First-principles data

- SSeW (space group P3m1), ordered P3m1 structure with 20% unlike-atom pairs: GAM (remark: doubtful: it includes the strain energy of another functional's geometry) configurational energy relative to the ordered P3m1 structure containing 13% unlike pairs -1.783 meV per atom